Simulation summary

Calculations on SnWO5 (space group Pmc21) (+2% strain applied along the [001] axis) with HSE06@PBE yield a computed band gap of 3.36 eV.

With PBE, we obtain for YAlO3 (space group Cc) (remark: doubtful) a hole mass (harmonic mean over directions) of 2.571 m_e.